DFT results

Crystal  Space group  System  Functional  Remark  Result
gaseous TaF(OH)  -  name: fluoro(hydroxo)tantalum  PBE0-D3(BJ)//ωB97X-D3(BJ)  not checked against measurements; a ground state's spin is unsure  vertical IP 7.77 eV; adiabatic ionisation potential (AIP) 7.37 eV; vertical electron affinity (VEA) 0.84 eV; EA_adiab 0.84 eV; vertical detachment energy of the anion 0.88 eV
interstitial Fe inside the layer in free-standing monolayer 2H-MoTe2  -  -  HSE06  the spin is unsure; such sites, shapes and spins missed their lab check  total magnetic moment (spin only) in charge state -1 3 Bohr magnetons
the reaction SiI3N(C(CH3)(NCH3))(CH3)* → SiI2N(C(CH3)(NCH3))(CH3)* + I* on Si-terminated IrSi(011) (axes b < a < c)  -  -  rev-vdW-DF2  -  TS Si···I distance (bond cleavage) 2.58 Å; abs(ν_imag) at the TS, rigid slab 15 1/cm; net charge on the adsorbate at the saddle point (Bader partitioning) -0.24 e; zero-point vibrational energy correction to the forward reaction barrier -0.01 eV
reaction Ir(acac)3* → Ir(CH3C(O)CC(CH3)O)(acac)2* + H* on Ir(111) precovered with 23.6 B per nm²  -  1.61 nm² cell, acac: acetylacetonate  optB88-vdW//rev-vdW-DF2  the same calculation in rev-vdW-DF2 missed its lab check on clean surfaces' barriers; the search may have missed a lower arrangement of the layer; the clean surface's cell may differ in width  transition-state destabilisation relative to the clean surface, both energies referenced to the gas (positive = less stable) 1.44 eV
O-vacancy defect with NH added, near the a-SiO2/a-InGaZnO4 heterointerface  -  depth in a-InGaZnO4 = 3.3 Å, relative to interface 1  HISS  one site in one model; a metastable level in HSE06; the glass itself may hold the carrier; the passivant doesn't stay bonded at the defect; includes a wider rearrangement of the stack; an unsure charge correction; the same calculation in HSE06 missed its lab check  (+2/+1) charge transition level above the VBM of amorphous InGaZnO4 3.26 eV
amorphous Si40O40N18C10H14 cell representing SiOCN with 11 at.% H  -  one HF molecule, energetically preferred site in one glass model, centered 2.18 Å from the nearest atom of the unperturbed network, closest approach H–O at 1.50 Å  rev-vdW-DF2 on r2SCAN+rVV10 geometries  not checked against measurements; the glass is a bond-switching model; for the intact gas, which may also react with the glass  insertion energy (from the gas phase, negative when bound) -0.72 eV
a-InGaZnO (In:Ga:Zn = 2:1:1)  -  O atom (bonded to 1 In, 1 Ga and 1 Zn; 2.67 Å from the defect) at interstitial H (charge -1; as a hydroxyl; nearest metals Ga at 2.4 Å, In at 2.7 Å, In at 2.9 Å, Zn at 2.9 Å and In at 3.1 Å)  r2SCAN  such values missed their lab check; a learned potential made the glass; the structure isn't a minimum in HSE06; it may ionize in a larger cell; metals trap two of the electrons, and in HSE06 such forms are almost never as stable as charge +1; includes a lasting rearrangement of the glass  ¹⁷O quadrupolar coupling constant C_Q 5.61 MHz; quadrupolar asymmetry parameter ηQ 0.20
pseudomorphic Ni on Ir(111)  -  2 monolayers  r2SCAN+rVV10  -  work function Φ 4.35 eV; shortest interfacial bond length to substrate Ir 2.58 Å; Bader charge q per atom, first atomic layer 0.22 e; absolute Hirshfeld spin moment per atom of the top layer 0.88 Bohr magnetons; d-band centre of the outermost atomic layer, referenced to the Fermi energy -1.60 eV
regular Al-O bond near the interface of Al2O3 on Al0.25Ga0.75N(0001)  -  1.6 Å into the amorphous Al2O3 from interface 1, the Ga face, (0001), of Al0.25Ga0.75N against Al2O3, total charge 0, reaction: among the atoms of Al-O + HF, a step that breaks O-Al, Al-F, O-H and Al-F and forms O-H, O-Al, Al-F and Al-F  HSE06  one path at one site in one model; not checked against measurements  EFS − EIS 2.08 eV
a-InGaZnO (In:Ga:Zn = 1:1:2)  -  O atom (neighbours Ga at 1.86 Å (which has 4 O), Zn at 2.09 Å (3 O), In at 2.12 Å (6 O), Zn at 2.13 Å (4 O); 3.5 Å from the defect) at an O vacancy (charge 0; the missing O was bonded to 3 In and 1 Zn; nearest metals In at 1.8 Å, Zn at 1.8 Å, In at 2.2 Å, In at 2.9 Å and Zn at 3.7 Å)  LAK with a full core hole on r2SCAN geometries  such values missed their lab check; a learned potential made the glass  O K-edge onset energy relative to that of the same atom in the defect-free cell 0.16 eV; defect-induced shift of the same atom's O K-edge absorption centroid 0.05 eV
dissociation of MoO2(HBr)(NH2)* into MoO2(NH2)* and HBr* on Mo/N-terminated β-Mo2N(001)  -  -  rev-vdW-DF2  this method missed its lab check; only an estimate, as no saddle converged; further bonds break past the saddle  transition-state energy relative to the adsorbed reactant 0.17 eV
monoclinic (P21/c) Hf0.5Zr0.5O2 with Sc on 6.25% of the cation sites, compensating vacancies on 1.56% of the O sites and uncompensated vacancies on 1.56% of the O sites  -  stress-free, one quasi-random Hf15Zr15Sc2O62 cell  r2SCAN  not checked against measurements  shortest pseudocubic lattice parameter 5.139 Å; intermediate pseudo-cubic cell parameter 5.190 Å; long-axis lattice parameter of the pseudocubic cell 5.310 Å
Ru(PF3)* dissociation into Ru* and PF3* on O-precovered Ru(0001) (9.8 O/nm²)  -  1.02 nm² of surface per periodic cell  rev-vdW-DF2  the barrier may be too high, as the path starts above the reactants' lowest state; the saddle has no imaginary mode on a rigid slab  TS Ru···F distance (bond cleavage) 2.46 Å; net charge on the adsorbate at the saddle point (Bader partitioning) 0.64 e; zero-point vibrational energy correction to the forward reaction barrier -0.01 eV
amorphous HfO2 between TiN(001) electrodes with 5.2 more O per nm²  -  N atom (bonded to 6 Ti at 2.08 to 2.16 Å; 3.0 Å from the defect's centre; 2.2 Å into the electrode from the electrode's outer plane) at an N vacancy (4.3 Å into the electrode from the electrode's outer plane) in a stack  LAK ΔSCF on r2SCAN geometries  atoms' shifts narrowly missed their lab check; one small model of the interface; the stack has a lower, rebuilt form; includes a wider rearrangement of the stack  N 1s binding energy relative to the Fermi level, calibrated to one measured line 397.15 eV; N 1s XPS peak shift on the binding-energy scale, measured from the mean position inside the defect-free electrode -0.09 eV
amorphous InGaZnO4 of low density (4.75 g/cm³)  -  O atom (bonded to 1 Ga and 2 Zn at 1.85 to 2.01 Å), defect-free, quenched sample 8  LAK on r2SCAN geometries  such values missed their lab check; a learned potential made the glass  ¹⁷O quadrupolar coupling constant C_Q 4.83 MHz
hexagonal HfRhSn  P-62m, no. 189  structure optimized with r2SCAN  r2SCAN + Boltzmann transport with a constant mean free path  this method missed its lab check; so anisotropic that a polycrystal's value can lie far from the mean; numerically unsure, as it hardly conducts in one direction  effective carrier density derived from the magnitude of the averaged Hall coefficient at 295 K 0.134 ×10²² cm⁻³
Sn-doped tetragonal HfO2 (P42/nmc) with 6.25% of the cation sites substituted  -  polar-phase (111) in-plane lattice, ε∥ = +2%, this phase in its lowest-energy epitaxial orientation, single quasirandom Hf30Sn2O64 supercell  r2SCAN+rVV10  the tetragonal cell is distorted, and is tetragonal only on average  Z*(Sn), mean 4.34 e; Z*(Hf), mean 5.20 e; Z*(O), mean -2.57 e
single gas-phase pair of neutral Rb and Te atoms  -  lowest electronic state found, relative to the separated-atom limit  scalar-relativistic MP2  not checked against measurements  interaction potential at an internuclear distance of 0.9 Å 374.0 eV; interaction potential at an internuclear distance of 1 Å 245.5 eV; interaction potential at an internuclear distance of 1.1 Å 166.8 eV; interaction potential at an internuclear distance of 1.2 Å 115.4 eV; interaction potential at an internuclear distance of 1.3 Å 80.11 eV; interaction potential at an internuclear distance of 1.4 Å 55.66 eV
gaseous SnMe3(O2CH)⁺  -  doublet, cation of: (formato)trimethyltin  ωB97X-D3(BJ)  -  ZPE 3.566 eV
CH3NCH2/δ-Ni2Si(100) (Ni-terminated, axes b < a < c)  -  -  optB88-vdW//rev-vdW-DF2  the same calculation in rev-vdW-DF2 missed its lab check  adsorption energy ΔE_ads (exothermic negative) -1.52 eV; formation energy taking CH4(g), NH3(g) and H2(g) as reference states 1.53 eV
adsorbed CH2C(O)CHC(CH)O on Rh(111)  -  -  rev-vdW-DF2  this method missed its lab check  formation energy taking CH4(g), H2O(g) and H2(g) as reference states 5.54 eV
Si  -  nearest-neighbor Zn_Si–F_i pair, charge +1, spin 1, about Cs symmetry, nucleus: Si with 3 Si at 2.32 to 2.34 Å and 1 Zn at 2.42 Å, 4.2 Å from the atom with the most spin, mean of 2 alike  HSE06  the ground state is unsure; not fully relaxed; sensitive to the k-mesh; the isotropic part lacks core polarization  smallest-magnitude principal value of the ²⁹Si hyperfine tensor -4.60 MHz; middle principal silicon-29 HFC value by magnitude -5.70 MHz; silicon-29 hyperfine interaction along the principal axis of strongest coupling -54.1 MHz
single gas-phase pair of neutral Nb and W atoms  -  head-on impact, CM-frame energies, lowest electronic state obtained  scalar-relativistic CCSD(T)  not checked against measurements  apsis of the collision at 300 eV 0.935 Å; apsis of the collision at 1000 eV 0.706 Å; apsis of the collision at 3000 eV 0.520 Å
gaseous AsHF  -  name: fluorohydridoarsenic  binary-encounter-Bethe (BEB) theory on Hartree-Fock orbitals with an ωB97M-V threshold  not checked against measurements  total electron impact ionisation cross-section at 70 eV 4.82 Å²; total electron impact ionisation cross-section at 100 eV 4.72 Å²; total electron impact ionisation cross-section at 200 eV 3.81 Å²; total electron impact ionisation cross-section at 500 eV 2.28 Å²; total electron impact ionisation cross-section at 1000 eV 1.40 Å²
one S atom filling a single Si vacancy 4.9 Å beneath the Ni/Si-terminated (111) facet of NiSi  -  indices refer to a cell with b < a < c  r2SCAN+rVV10 on rescaled rev-vdW-DF2 geometries  the same calculation in rev-vdW-DF2 missed its lab check on pure metals  substitutional formation energy E_f (μ_S from gaseous H2S minus H2, μ_Si from bulk solid Si) 1.01 eV
monoclinic HfO2  -  vanadium dopant on a hafnium site, spin magnetic moments of 1 and 2 μB in charge states 0 and -1, respectively  r2SCAN + one-dimensional multiphonon theory with HSE06 coupling  from an extrapolated curve; depends on where the coupling is taken; such values missed their lab check badly, and real capture can be far faster  direct multiphonon electron capture cross-section at 300 K, charge state 0 1.1e-19 cm²
single gas-phase pair of neutral Se and Hg atoms  -  head-on impact, CM-frame energies, lowest electronic state obtained  scalar-relativistic CCSD(T)  not checked against measurements  apsis of the collision at 1000 eV 0.698 Å; apsis of the collision at 3000 eV 0.511 Å
cubic Ge  Fd-3m, no. 227  antimony replacing germanium at the intrinsic stacking fault on the (111) plane, q = +1, with respect to the same defect in the bulk  PBEsol on rescaled r2SCAN geometries (VASP)  not checked against measurements  relative energy of the site with local hexagonal stacking at a distance of 0.4 Å from the middle of the fault -0.066 eV; relative energy of the site with local hexagonal stacking at a distance of 2.9 Å from the middle of the fault -0.041 eV
interstitial hydrogen close to the interface of SiO2 with the (1-100) face of 4H-SiC  -  2.0 Å into the 4H-SiC from interface 1, bonded to 1 C + 1 Si at charge +1, bonded to 1 C at charge -1  HISS  one site in one model; shallow levels aren't counted  most stable defect charge state at the valence-band edge of 4H-SiC 1 e; q(EF = EC), 4H-SiC -1 e
amorphous SiO2 surface with an OH density of 4.1 nm⁻²  -  reaction [C2H2N3]* + MoCl5 → Cl* + [C2H2N3]MoCl4 at a full inhibitor layer of 1,2,4-triazole (bound by triazole + OH* → C2H2N3* + H2O; 3.4 per nm²), A = 1.45 nm², P = 10 Pa  transition-state theory on rev-vdW-DF2//r2SCAN+rVV10  not checked against measurements; one patch of a glass that a learned potential made; the slab has a lower form; with estimated vibrations  log₁₀ of the net reaction rate per surface site (s⁻¹) at 250 °C, side reactions ignored -1.3; log₁₀ of the net reaction rate per surface site (s⁻¹) at 400 °C, side reactions ignored -1.4; log₁₀ of the net reaction rate per surface site (s⁻¹) at 550 °C, side reactions ignored -1.4
Si3N4(0001) (β phase, NH2: 6.0 nm⁻², NH: 6.0 nm⁻²)  -  C atom (in C12H30HfN3; bonded to 2 H, N and C; one of 6 alike) of the adsorbed product of the step N-H* + Hf(NEt2)4 → N-Hf(NEt2)3* + HNEt2, surface coverage 0.67 nm⁻²  PBEsol ΔSCF on r2SCAN+rVV10 geometries  not checked against measurements; the product may have lower forms  core-level C 1s binding-energy shift (relative to C bonded to 2 H, N and C in gaseous Hf(NEt2)4) -1.20 eV
bromellite (BeO)  -  nearest-neighbor v_Be–H_i pair, most stable geometry for each charge state  r2SCAN  not checked against measurements  relaxation volume in charge state 0 2.2 Å^3; formation energy sensitivity to equibiaxial tensile strain in the (001) plane for the defect with charge 0, ∂E_form/∂ε -72 meV/%; minimum ∂E_form/∂ε over orientations, uniaxial tension along [100] with lateral relaxation, charge state 0 -43 meV/%; maximum ∂E_form/∂ε over orientations, uniaxial tension along [100] with lateral relaxation, charge state 0 -19 meV/%